Formula  Symmetry  Case  Method  Computed VBM–CBM gap [eV]  experiment
HfTiInN  P-3m1  -  r2SCAN+D3(BJ)-ATM  0.00  -
2H-tungsten(IV) sulfide  P63/mmc, hexagonal  +2% biaxial strain in the (0001) plane, other dimensions held  HSE06+D3(BJ)  1.23  unstrained WS2 (P63/mmc): band gap 1.4 eV (indirect, bulk)